Computed values

reaction Al(acac)* → Al* + acac* on Al-terminated θ-CuAl2(001) precovered with 10.9 O per nm², 1.46 nm² cell, acac: acetylacetonate by r2SCAN+rVV10//rev-vdW-DF2 (remark: the same calculation in rev-vdW-DF2 missed its lab check on clean surfaces' barriers; the surface itself rearranges; the layer has a lower arrangement that the search missed; the saddle has no imaginary mode on a rigid slab; counts from the reactant's rearranged layer; the top may be too high, as its layer is in a higher form than the reactant's; may include a further rebuilding of the surface; the barrier may be too low, as DFT didn't follow the whole path) => reverse Ea relative to isolated adsorbed products 2.43 eV
the reaction O3* → O2* + O* on Rh(111) precovered with 9.9 O per nm², 1.01 nm² cell by optB88-vdW//rev-vdW-DF2 (remark: the same calculation in rev-vdW-DF2 missed its lab check on clean surfaces' barriers; the layer rearranges into a higher form than its reference, and a lower one may exist; the saddle has no imaginary mode on a rigid slab; the search may have missed a lower arrangement of the layer) => reverse Ea relative to isolated adsorbed products 1.48 eV
CO2(ads) → CO(ads) + O(ads) on Mo(110) at an O precoverage of 10.7 nm⁻², supercell area of 1.12 nm² by RPBE//rev-vdW-DF2 (remark: the layer has a lower arrangement that the search missed) => reverse Ea relative to isolated adsorbed products 2.15 eV, transition-state destabilisation relative to the clean surface, both energies referenced to the gas (positive = less stable) 1.08 eV
reaction Ni(Me-amd)* → Ni* + Me-amd* on Al/Ni-terminated NiAl(110) precovered with 4.3 CN per nm², 0.94 nm² cell, Me-amd: N,N'-dimethylacetamidinate by rev-vdW-DF2 (remark: this method missed its lab check on clean surfaces' barriers; the layer rearranges into a higher form than its reference, and a lower one may exist; the saddle has no imaginary mode on a rigid slab; the search may have missed a lower arrangement of the layer) => reverse Ea relative to isolated adsorbed products 0.64 eV
the reaction RuCl(CO)* → RuCl* + CO* on Al-terminated RuAl(100) precovered with 5.6 I per nm², 1.07 nm² cell by optB88-vdW//rev-vdW-DF2 (remark: the same calculation in rev-vdW-DF2 missed its lab check on clean surfaces' barriers; the surface itself rearranges; the barrier may be too high, as the path starts above the reactants' lowest state; the saddle has no imaginary mode on a rigid slab) => reverse Ea relative to isolated adsorbed products 0.84 eV
the reaction RuCl2(CO)2* → RuCl2(CO)* + CO* on Ru(0001) precovered with 5.9 N per nm², 1.02 nm² cell by RPBE//rev-vdW-DF2 (remark: the layer rearranges into a higher form than its reference, and a lower one may exist; the barrier may be too high, as the path starts above the reactants' lowest state; the saddle has no imaginary mode on a rigid slab) => reverse Ea relative to isolated adsorbed products 1.36 eV
bond scission in NH2* giving NH* + H* on Si-terminated tetragonal MoSi2(112) after adsorption of an additional 16.9 Si atoms nm⁻², supercell area of 1.24 nm² by rev-vdW-DF2 (remark: this method missed its lab check on clean surfaces' barriers; the surface itself rearranges; the layer rearranges into a lower form than its reference; the layer has a lower arrangement that the search missed) => reverse Ea relative to isolated adsorbed products 2.01 eV
IrCl* → Ir* + Cl* on Si-precovered Ir(111) (16.5 Si/nm²), supercell area of 1.03 nm² by optB88-vdW//rev-vdW-DF2 (remark: the same calculation in rev-vdW-DF2 missed its lab check on clean surfaces' barriers; the surface itself rearranges; the layer has a lower arrangement that the search missed; the saddle has no imaginary mode on a rigid slab; counts from the reactant's rearranged layer; the top may be too high, as its layer is in a higher form than the reactant's; the layer is metastable) => reverse Ea relative to isolated adsorbed products 1.24 eV
the reaction Co(CH3NC(CH3)NCH2)* → Co* + CH3NC(CH3)NCH2* on Co/Si-terminated CoSi(100) precovered with 6.8 SiCl per nm², 1.17 nm² cell by r2SCAN+rVV10//rev-vdW-DF2 (remark: the same calculation in rev-vdW-DF2 missed its lab check on clean surfaces' barriers; the layer rearranges into a higher form than its reference, and a lower one may exist; an adsorbed state may be short-lived; the layer has a lower arrangement that the search missed; the saddle has no imaginary mode on a rigid slab; the energy of spin polarization is rev-vdW-DF2's; the layer rearranges into a lower form than its reference; the slab's lower magnetic state isn't used) => reverse Ea relative to isolated adsorbed products 0.66 eV
TiSi2(111) surface reaction SiH2Cl2* → SiHCl2* + H* (C54 structure, Si-terminated slab, 10.3 at./nm² of preadsorbed Cl), supercell area of 1.36 nm² by RPBE//rev-vdW-DF2 (remark: the surface itself rearranges; the layer rearranges into a higher form than its reference, and a lower one may exist; an adsorbed state may be short-lived; the layer rearranges into a lower form than its reference; the layer has a lower arrangement that the search missed; counts from the reactant's rearranged layer; the top may be too high, as its layer is in a higher form than the reactant's; may include a further rebuilding of the surface) => reverse Ea relative to isolated adsorbed products 1.59 eV